DFT results

AM05 predicts that B2 CoGa in No. 221 has a near-Fermi-level density of states (DOS, window half-width ≈ 0.2 eV) of 0.699 states/eV per atom and a mean Fermi velocity ⟨vF⟩ of 2.681 10⁵ m/s. SOGGA11 gives MgZrSe2 in P63/mmc a theoretical Eg (direct) of 0.858 eV. DFT (PBEsol) predicts that Ba2FePbS6 in No. 123 has a volume per atom of 24.1 Å^3/atom. TASK gives Na2Li2ZrS2O2 in No. 12 a reciprocal of the direction-averaged inverse hole effective mass of 0.689 m_0. MACE-MPA-0 (machine-learned potential) predicts that Ag3PSe4 in No. 215 has a volume per atom of 26.0 Å^3/atom. PET-OMat-S (machine-learned potential) predicts that PbGeAs2 in No. 122 (remark: doubtful: it relaxed to a cell whose proportions differ from the given one's by over 8%) has a lowest optical phonon frequency at Γ (imaginary shown as negative) of 39.61 cm-1. r2SCAN+rVV10 gives MgMn2NbO6 in P1 a reciprocal of the direction-averaged inverse hole effective mass of 2.689 m_0 and a largest on-site spin moment of 4.187 μB. TM predicts that HfTiSnS6 in No. 148 (R-3 order with 100% unlike pairs) (remark: doubtful: it includes the strain energy of another functional's geometry) has an energy relative to the ordered R3 structure of 0.098 meV atom⁻¹. DFT (PBEsol) predicts that IrCuAl2 in No. 67 (at 1.5 GPa) has a volume per atom of 13.2 Å^3/atom. r2SCAN+D3(BJ) predicts that CF2OS in No. 14 (-0.75% biaxial strain in the (010) plane) has a theoretical Eg (direct) of 3.649 eV. PET-OMat-S+D3(BJ) (machine-learned potential) gives orpiment (As2S3) (+2% biaxial strain in the (010) plane, other dimensions held) a strain energy of 4.704 meV atom⁻¹ and an average of the two in-plane principal stresses (tension taken as positive) of 1.612 GPa. PET-OMAD-S (machine-learned potential) gives Nb6V in No. 148 a bulk modulus B0 of 148 GPa. DFT (r2SCAN) predicts that ordered Ta0.5Nb0.5N in No. 164 (+1.5% biaxial strain in the (11-20) plane, other dimensions held) (remark: doubtful) has a mean Fermi velocity ⟨vF⟩ of 4.406 10⁵ m/s. MACE-MPA-0 (machine-learned potential) predicts that Ba2CoPtN in P4/mmm has a volume per atom of 23.2 Å^3/atom. r2SCAN+SOC gives RuIrAg3Al5 in No. 8 a near-Fermi-level density of states (DOS, window half-width ≈ 0.2 eV) of 0.301 states/eV per atom. DFT (LDA) predicts that Ba2FeO5 in No. 107 (spins up-up-down) has a spin polarization ratio near the Fermi energy of 20.38 %, a largest on-site spin moment of 1.433 μB and a relative energy ΔE (FM start = 0) of -7.143 meV per Fe atom. r2SCAN+D3(BJ) gives C22H24O4 in No. 2 a volume per atom of 9.1 Å^3/atom. DFT (LDA) gives V2CrGaO6 in No. 146 a near-Fermi-level density of states (DOS, window half-width ≈ 0.2 eV) of 0.519 states/eV per atom, a spin polarization ratio near the Fermi energy of 99.97 % and a largest on-site spin moment of 2.139 μB. SCAN gives NbAuAl in No. 194 a volume per atom of 16.4 Å^3/atom. DFT (PBEsol) predicts that Sr2Ca2Sb2S in No. 139 has an elastic-constant Debye temperature TD of 269.1 K. Measurements on unstrained TiRh (phase not stated) find a band gap of 0 eV (a metal, no gap). HSEsol gives tetragonal TiRh (+2% biaxial strain in the (001) plane, other dimensions held) a theoretical band gap Eg of 0.00 eV. PBEsol+DMFT gives Ti2Co3Ag2 in No. 160 a largest long-lived d-shell local moment in the paramagnetic state of 1.775 μB and an instantaneous d-shell moment (maximum over sites) of 1.924 μB. PET-OMat-S (machine-learned potential) predicts that D019 Ni3In (-1.6% uniaxial strain along [0001]) has a strain energy of 2.201 meV atom⁻¹ and a uniaxial stress (tension positive) of -3.442 GPa. r2SCAN+D3(BJ) gives CdSbO2F in No. 11 a me* of 1.17 m_0. r2SCAN+rVV10 predicts that MoSTe in No. 156 (on the lattice of TiSTe) has a mean nearest-neighbour distance of 2.553 Å and an average distance from the Mo site to its 3 nearest neighbors of 2.436 Å. HISS predicts that C34H20F4O2 in No. 2 (at 4.5 GPa) has a theoretical Eg (direct) of 1.649 eV. GFN1-xTB (tight binding) gives Ti3S3Se2Te in P3m1 (remark: doubtful: it relaxed to a cell whose proportions differ from the given one's by over 8%) a volume per atom of 17.9 Å^3/atom. r2SCAN+D3(BJ) gives Ga2Se2Te in No. 109 (+0.75% biaxial strain in the (001) plane) a theoretical Eg (direct) of 2.219 eV. DFT (PBEsol) predicts that ScTi4Al5 in No. 123 (remark: doubtful) has a near-Fermi-level density of states (DOS, window half-width ≈ 0.2 eV) of 0.887 states/eV per atom. Measurements on unstrained ZrMo2O8 (phase not stated) find a density of 3.9 g/cm³. rev-vdW-DF2 gives ZrMo2O8 in No. 164 (-1% uniaxial strain along [11-20]) a lattice constant a of 5.925 Å, a lattice parameter c of 5.890 Å, a density of 3.839 g/cc, a mean nearest-neighbour distance of 1.793 Å, a shortest Mo–neighbor distance in the first coordination shell of 1.715 Å and a longest Mo–X distance (X = first-shell neighbor) of 1.799 Å. DFT (LDA) gives C16H11IO in No. 1 (at 2 GPa) a reciprocal of the direction-averaged inverse hole effective mass of 1.826 m_0. DFT (PBEsol) gives TaMoIr6 in No. 187 a theoretical band gap Eg of 0.00 eV.